Formula; Method; Shortest O-Ru distance (adsorbate O, surface Ru) [Å]; Shortest C-Ru distance (adsorbate C, surface Ru) [Å]; d_max(C-C) within the adsorbate [Å]; Intramolecular C–O bond length of the adsorbed species [Å]
c-C(CH2CH3)(O)CHCHCHCH/Ru(0001); rev-vdW-DF2; 2.09; 2.15; 1.54; 1.48